r2SCAN+rVV10 gives CuTaTe3 (Pnma) a magnitude of CQ(Ta) of 1017 MHz and a Ta NQR frequency ν_NQR (highest line) of 210 MHz.

DFT-r2SCAN predicts that AlTaO4 (I41/a) has a magnitude of CQ(Ta) of 1242 MHz, a Ta NQR frequency ν_NQR (highest line) of 266 MHz, an electric field gradient Vzz at O of -4.80 ×10²¹ V/m², a ηQ(O) of 0.30, a magnitude of CQ(O) of 2.97 MHz and an O NQR frequency ν_NQR (highest line) of 0.875 MHz.

DFT-r2SCAN predicts that MoMnIr6 (P4/mmm) has a magnitude of CQ(Mn) of 8.60 MHz and a Mn NQR frequency ν_NQR (highest line) of 2.58 MHz.

DFT-r2SCAN predicts that Ti2VSbN (Cmcm) has a magnitude of CQ(V) of 6.12 MHz, a V NQR frequency ν_NQR (highest line) of 1.31 MHz, an electric field gradient Vzz at Sb of 22.1 ×10²¹ V/m², a ηQ(Sb) of 0.33, a magnitude of CQ(Sb) of 290 MHz and a Sb NQR frequency ν_NQR (highest line) of 85.1 MHz.

DFT-r2SCAN predicts that Sc6Ge2Te3S (C2/m) has a magnitude of CQ(S) of 1.66 MHz and a S NQR frequency ν_NQR (highest line) of 0.836 MHz.

DFT-r2SCAN predicts that CaBi2TaO8 (Cmmm) has a magnitude of CQ(Bi) of 174 MHz, a Bi NQR frequency ν_NQR (highest line) of 28.5 MHz, an electric field gradient Vzz at Ta of 24.2 ×10²¹ V/m², a ηQ(Ta) of 0.37, a magnitude of CQ(Ta) of 1853 MHz and a Ta NQR frequency ν_NQR (highest line) of 392 MHz.

DFT-r2SCAN predicts that CaLa2MgRu (P4/mmm) has a magnitude of CQ(La) of 47.9 MHz, a La NQR frequency ν_NQR (highest line) of 9.87 MHz, an electric field gradient Vzz at Mg of -3.46 ×10²¹ V/m², a ηQ(Mg) of 0.00, a magnitude of CQ(Mg) of 16.6 MHz and a Mg NQR frequency ν_NQR (highest line) of 4.99 MHz.

r2SCAN+rVV10 predicts that CsRb2Tl3Br6 (C2/m) has a magnitude of CQ(Rb) of 3.66 MHz and a Rb NQR frequency ν_NQR (highest line) of 1.83 MHz.

DFT-r2SCAN gives Ir2InGa2 (I4/mmm) a magnitude of CQ(Ga) of 11.4 MHz and a Ga NQR frequency ν_NQR (highest line) of 5.72 MHz.

r2SCAN+rVV10 predicts that BaCuScTe2Se (Cmcm) has a magnitude of CQ(Cu) of 3.45 MHz, a Cu NQR frequency ν_NQR (highest line) of 1.73 MHz, an electric field gradient Vzz at Sc of 0.51 ×10²¹ V/m², a ηQ(Sc) of 0.77, a magnitude of CQ(Sc) of 2.74 MHz and a Sc NQR frequency ν_NQR (highest line) of 0.549 MHz.

DFT-r2SCAN gives SrCo3Si2 (P6/mmm) a magnitude of CQ(Co) of 35.5 MHz, a Co NQR frequency ν_NQR (highest line) of 7.61 MHz, an electric field gradient Vzz at Si of -2.18 ×10²¹ V/m² and a ηQ(Si) of 0.00.

DFT-r2SCAN gives Hf2MnRu (P4/mmm) a magnitude of CQ(Mn) of 1.59 MHz, a Mn NQR frequency ν_NQR (highest line) of 0.476 MHz, an electric field gradient Vzz at Ru of 1.14 ×10²¹ V/m², a ηQ(Ru) of 0.00, a magnitude of CQ(Ru) of 12.6 MHz and a Ru NQR frequency ν_NQR (highest line) of 3.79 MHz.

r2SCAN+U+rVV10 gives Mn3BrCl7 (P3m1) a magnitude of CQ(Br) of 21.3 MHz and a Br NQR frequency ν_NQR (highest line) of 10.7 MHz.

r2SCAN+U gives MgNiTi2O6 (R3) a magnitude of CQ(Ni) of 0.220 MHz and a Ni NQR frequency ν_NQR (highest line) of 0.110 MHz.

DFT-r2SCAN gives SrMg2Ag (Cmcm) a magnitude of CQ(Mg) of 3.50 MHz, a Mg NQR frequency ν_NQR (highest line) of 0.939 MHz, an electric field gradient Vzz at Ag of 7.96 ×10²¹ V/m² and a ηQ(Ag) of 0.67.

DFT-r2SCAN predicts that Zr2MnFe3 (R-3m) has a magnitude of CQ(Mn) of 41.2 MHz, a Mn NQR frequency ν_NQR (highest line) of 12.4 MHz, an electric field gradient Vzz at Fe of -5.49 ×10²¹ V/m² and a ηQ(Fe) of 0.14.

DFT-r2SCAN predicts that CrFe6Ge (P4/mmm) has a magnitude of CQ(Ge) of 1.80 MHz and a Ge NQR frequency ν_NQR (highest line) of 0.300 MHz.

r2SCAN+rVV10 predicts that CuZn2SnSe4 (I-42m) has a magnitude of CQ(Zn) of 2.81 MHz, a Zn NQR frequency ν_NQR (highest line) of 0.844 MHz, an electric field gradient Vzz at Sn of -2.48 ×10²¹ V/m², a ηQ(Sn) of 0.00, an electric field gradient Vzz at Se of 10.5 ×10²¹ V/m² and a ηQ(Se) of 0.77.

DFT-r2SCAN predicts that Nd2InGe2 (P4/mbm) has a magnitude of CQ(Ge) of 52.3 MHz and a Ge NQR frequency ν_NQR (highest line) of 8.70 MHz.

DFT-r2SCAN gives CaLaMg4Pt2 (Amm2) a magnitude of CQ(La) of 38.4 MHz and a La NQR frequency ν_NQR (highest line) of 8.13 MHz.

r2SCAN+U+rVV10 predicts that RbCaFe2I8 (P1) has a magnitude of CQ(Ca) of 0.205 MHz and a Ca NQR frequency ν_NQR (highest line) of 0.042 MHz.

DFT-r2SCAN predicts that NaBaPaO4 (Imma) has a magnitude of CQ(Ba) of 28.4 MHz, a Ba NQR frequency ν_NQR (highest line) of 14.3 MHz, an electric field gradient Vzz at Pa of 56.7 ×10²¹ V/m² and a ηQ(Pa) of 0.70.

DFT-r2SCAN predicts that La2Rh4CuGa3 (P-4m2) has a magnitude of CQ(Cu) of 6.11 MHz and a Cu NQR frequency ν_NQR (highest line) of 3.06 MHz.

DFT-r2SCAN predicts that MnNi14Ga (Amm2) has a magnitude of CQ(Ga) of 5.33 MHz and a Ga NQR frequency ν_NQR (highest line) of 2.76 MHz.